DFT results

At the r2SCAN ΔSCF on r2SCAN+rVV10 geometries level, a surface Ti atom (bonded to 5 N and H, and to C of the adsorbate; 0.1 Å below the adsorbate-free surface's top heavy atom) beside intact adsorbed GaEt3 on bare TiN(100) (coverage 0.86 per nm²) (remark: its lab check passed, but had no case like this; its calibration, in a metal, may not carry over) shows a BE(Ti 2p3/2) relative to the Fermi edge with single-line experimental calibration of 454.80 eV.
At the PBEsol ΔSCF on r2SCAN+rVV10 geometries level, a surface Ti atom (bonded to 8 Si, and to Cl of the adsorbate; 0.1 Å above the adsorbate-free surface's top heavy atom; one of 3 alike) beside intact adsorbed BCl3 on clean C54 TiSi2(001) surface (coverage = 0.64/nm2) (remark: its lab check passed, but had no case like this; the thin slab distorts; the surface is metastable, as it has a lower form; its calibration, in a metal, may not carry over) shows a BE(Ti 2p3/2) relative to the Fermi edge with single-line experimental calibration of 453.97 eV.